DFT results

Q: What does LDA give for Si on the As site (site 4 of 6) in GaAl5As6 in P3m1 (4.17% Si-doped) (remark: doubtful)?
A: The net spin magnetisation per cell is 0.004 Bohr magnetons and the largest local magnetic moment (spin contribution) is 0.000 Bohr magnetons.

Task: estimate the PBE result for a neutral N vacancy (site 4 of 4) in alpha-Si3N4 in P31c (28-atom cell).
Answer: net spin magnetisation per cell 1 Bohr magnetons and largest local magnetic moment (spin contribution) 0.287 Bohr magnetons

Task: estimate the r2SCAN+rVV10 result for vanadium on the W site in WMoO6 in Pc (1/4 substitution) (remark: doubtful).
Answer: net spin magnetisation per cell 0.380 Bohr magnetons and largest local magnetic moment (spin contribution) 0.044 Bohr magnetons

Task: estimate the PBE+D3 result for a neutral Cd vacancy (5-fold site) in cadmium oxyorthosilicate (Cd3SiO5) in P4/nmm (cell size N_atoms = 36).
Answer: net spin magnetisation per cell 1.925 Bohr magnetons and largest local magnetic moment (spin contribution) 0.360 Bohr magnetons

Task: estimate the SCAN result for N on the O site (site 1 of 9) in Ba2SrTi3O9 in Pm (11.1% N-doped).
Answer: net spin magnetisation per cell 1 Bohr magnetons and largest local magnetic moment (spin contribution) 0.573 Bohr magnetons

Task: estimate the HSE06 result for Al on the Pb site (next to 4 Se and 2 Te) in Pb4TeSe3 in Pm-3m (1/16 substitution) (remark: doubtful).
Answer: net spin magnetisation per cell 0.252 Bohr magnetons and largest local magnetic moment (spin contribution) 0.086 Bohr magnetons

Task: estimate the PBE result for a neutral Sb vacancy in EuOs4Sb12 in Im-3 (cell size N_atoms = 34).
Answer: net spin magnetisation per cell 13.34 Bohr magnetons and largest local magnetic moment (spin contribution) 6.811 Bohr magnetons

Task: estimate the r2SCAN result for Co substituting for Si (next to 4 Si) in GeSi3 in P-4m2 (1 in 24) (remark: doubtful).
Answer: net spin magnetisation per cell 1 Bohr magnetons and largest local magnetic moment (spin contribution) 0.900 Bohr magnetons

Q: What does LDA give for Te on the I site (3-fold site) in strontium diiodide (SrI2) in Pnma (1/16 substitution)?
A: The net spin magnetisation per cell is 1 Bohr magnetons and the largest local magnetic moment (spin contribution) is 0.779 Bohr magnetons.

Q: What does PBEsol give for a neutral native O interstitial in TiVO3 in R3c (cell size N_atoms = 40) (remark: not the ground state; doubtful: the moment doesn't fit the electron count, so bands are partly filled on this k-mesh)?
A: The net spin magnetisation per cell is 13.22 Bohr magnetons and the largest local magnetic moment (spin contribution) is 1.298 Bohr magnetons.

Q: What does r2SCAN+rVV10 give for Bi on the Cu site in copper(II) diselenite (CuSe2O5) in P-1 (1/4 substitution) (remark: doubtful: the moment doesn't fit the electron count, so bands are partly filled on this k-mesh)?
A: The net spin magnetisation per cell is 0.631 Bohr magnetons and the largest local magnetic moment (spin contribution) is 0.468 Bohr magnetons.

Q: What does PBE+D3(BJ) give for Te on the Cl site in antiperovskite Na3OCl (1/8 substitution)?
A: The net spin magnetisation per cell is 0.998 Bohr magnetons and the largest local magnetic moment (spin contribution) is 0.160 Bohr magnetons.